Computed values

According to r2SCAN, TiVO3 (space group R-3) has an E_form of -2.99 eV atom⁻¹.

At the r2SCAN level, trigonal Nb2CaBaK2O8 (space group P-3m1) shows an E_form of -2.90 eV atom⁻¹.

According to rev-vdW-DF2, rhombohedral molybdenum nitride (Mo3N2) (space group R-3m) has an E_form of -0.49 eV atom⁻¹.

At the r2SCAN level, hexagonal barium niobium oxide (BaNb4O11) (space group P6_322) shows an E_form of -3.00 eV atom⁻¹.

At the r2SCAN level, tetragonal YHf8Ga3 intermetallic (space group P4/mmm) shows an E_form of -0.21 eV atom⁻¹.

At the r2SCAN+rVV10 level, Mg4HgAl2Te4Se4 (space group I-4m2) shows an E_form of -0.92 eV atom⁻¹.

According to r2SCAN, orthorhombic barium germanide (BaGe) (space group Cmcm) has an E_form of -0.72 eV atom⁻¹.

At the r2SCAN level, orthorhombic lutetium boride (LuB3) (space group Pmma) shows an E_form of -0.59 eV atom⁻¹.

At the r2SCAN+rVV10 level, WTe3O12 (space group R-3c) shows an E_form of -1.33 eV atom⁻¹.

At the r2SCAN level, hexagonal hafnium tantalum carbide (HfTaC2) (space group P6_3/mmc) shows an E_form of -0.85 eV atom⁻¹.

According to PBEsol, tetragonal Hf2Ni intermetallic (space group I4/mcm) has an E_form of -0.35 eV atom⁻¹.

According to r2SCAN, tetragonal Ti2Zr2CdCa3O12 (space group P4_2) has an E_form of -3.27 eV atom⁻¹.

At the r2SCAN level, rhombohedral Ti5C2N (space group R-3m) shows an E_form of -1.04 eV atom⁻¹.

At the r2SCAN level, hexagonal niobium gallium nitride (Nb2GaN) (space group P6_3/mmc) shows an E_form of -0.81 eV atom⁻¹.

According to PBEsol, Sc6Mg2O (space group Fm-3m) has an E_form of -0.69 eV atom⁻¹.

At the r2SCAN level, HfMoB2 (space group Amm2) shows an E_form of -0.77 eV atom⁻¹.